First-principles data

compound; space group; system; theory; remark; result; observed
HfMo2N3; #182; (10-10) surface plane, 13.0 Å film; rMS-RPBEl; doubtful: it includes the strain energy of another functional's geometry; surface energy 2.27 J/m2; -
Pt3Ga; #140; (101) surface plane, 9.0 Å film; rev-vdW-DF2; -; density of states within about 0.2 eV of the Fermi level 0.741 states/eV per atom; -
FeIr4ZnGa2; #123; -; PBEsol+DMFT; -; "largest lasting moment of a d shell in the paramagnet 2.920 μB; largest instantaneous moment of a d shell 3.063 μB"; -
Zr10Si7; #162; Sn-on-Si substitution (6-fold site), 1 in 21; BEEF-vdW; doubtful: it includes the strain energy of another functional's geometry; substitution energy 2.13 eV; -
InGaSe3; #11; 2D form, 2 layers; rVV10; -; cleavage energy 0.06 J/m2; -
Hf2IrAl3; R-3m; neutral Hf-on-Ir antisite, 24-atom cell; optB88-vdW; -; density of states within about 0.4 eV of the Fermi level 0.735 states/eV per atom; -
BaSrNiSbO6; #216; -; SCAN; doubtful: the cell and its end members may not have kept one structure; energy of mixing from Ba2NiSbO6 and Sr2NiSbO6 in the Fm-3m structure 7.568 meV/atom; -
Rb4OBr2; #139; (100) surface plane, 8.1 Å film; PBEsol; -; surface energy 0.16 J/m2; -
Ti3Ir; #225; (110) surface plane, 8.8 Å film; rMS-RPBEl; doubtful: it includes the strain energy of another functional's geometry; surface energy 2.06 J/m2; -
SnInSbTe4; #160; 2D form, 1 layer; rev-vdW-DF2; -; "mean distance to the nearest neighbour 3.036 Å; height between the outermost atoms 10.91 Å; lattice constant a 4.335 Å"; -
Ni2Cu; #15; (100) surface plane, 9.5 Å film; PET-OMat-S (machine-learned potential); -; surface energy 2.23 J/m2; -
IrCuAl2; #67; Cd-on-Ir substitution, 1 in 8; r²SCAN; -; density of states within about 0.4 eV of the Fermi level 0.223 states/eV per atom; -
Pb2SeTe; #12; (010) surface plane, 17.8 Å film; LDA; doubtful: it includes the strain energy of another functional's geometry; surface energy 0.45 J/m2; -
MgWRh2; #123; (110) surface plane, 4.0 Å film; LDA; -; surface energy 2.59 J/m2; -
Cd3ZnTeSe3; #8; -; optB88-vdW; doubtful: it includes the strain energy of another functional's geometry; energy of mixing from Cd3ZnTe4 and Cd3ZnSe4 in the I-42m structure 7.428 meV/atom; -
TiCo; Pnma; neutral Co vacancy, 32-atom cell; r2SCAN+rVV10; -; density of states within about 0.4 eV of the Fermi level 0.824 states/eV per atom; -
zircon (ZrSiO4); -; Be-on-Si substitution, 1 in 8; DD-RSH-CAM; -; "calculated widest gap near the Fermi level 4.413 eV; calculated gap between filled and empty levels 1.378 eV; net spin moment of the cell 2 μB; largest spin moment on one atom 0.445 μB"; undoped ZrSiO4 (body-centred tetragonal, I41/amd): band gap 6.5 eV (approximate)
TaNb4V2N7; #187; -; PBEsol; -; "shear modulus (Hill average) 233.4 GPa; Young's modulus (Hill average) 569.9 GPa; elastic constant C11 611.0 GPa; elastic constant C12 210.8 GPa; elastic constant C13 151.0 GPa"; -
Y3Ni2Si2; #71; (100) surface plane, 4.0 Å film; HSE06; -; calculated band gap 0.00 eV; -
Pr2O2Te; #139; -; PBEsol; -; "density of states within about 0.2 eV of the Fermi level 2.901 states/eV per atom; spin polarisation near the Fermi level 100 %; largest spin moment on one atom 1.845 μB"; -
MnCoCdSi; #99; -; r2SCAN+rVV10; -; net magnetic moment 0.69 μB/atom; -
Rb2TiBr4I2; #12; (010) surface plane, 15.0 Å film; HSE06; -; "mean distance to the nearest neighbour 2.817 Å; distance between the film's outermost nuclei 15.11 Å; shortest distance between two atoms 2.450 Å"; -
CsMgAgSe2; C2/m; neutral Mg vacancy, 30-atom cell, from the pure elements; HSE06; doubtful: it includes the strain energy of another functional's geometry; formation energy 4.17 eV; -
MnRh4AuGa2; #123; neutral Au vacancy, 32-atom cell; PBEsol; -; "mean outward shift of the defect site's first shell of neighbours -0.055 Å; largest shift of a host atom 0.123 Å"; -
Ag5Al7; Pm; -; r²SCAN; -; density of states within about 0.4 eV of the Fermi level 0.259 states/eV per atom; -
Ni3Fe; #194; -; r²SCAN; -; formation energy -0.11 eV/atom; -
Mg13Co; #12; -; r²SCAN; -; density of states within about 0.4 eV of the Fermi level 0.382 states/eV per atom; -
BiSeBr; -; As-on-Se substitution in a sheet, 1 in 12; r²SCAN; -; "net spin moment of the cell 1 μB; largest spin moment on one atom 0.366 μB"; -
Mg2STe; #122; (110) surface plane, 10.7 Å film; HSE06; -; calculated band gap 3.42 eV; -
InRhF6; #12; 2D form, 3 layers; optB88-vdW; -; mean electron effective mass 2.89 m_e; -
Nb6WCN6; #156; Ta-on-Nb substitution (site 2 of 6), 16.7% Ta; r2SCAN+SOC; -; density of states within about 0.4 eV of the Fermi level 0.127 states/eV per atom; -
AlSnO3; #162; (11-20) surface plane, 7.5 Å film; r²SCAN; doubtful: a missing or small moment may come from starting with too little spin, or none; work function 3.91 eV; -